Computed values

Hf5N2 (C2/c)
functional: r²SCAN
G: 88 GPa
Young's modulus (Y): 226 GPa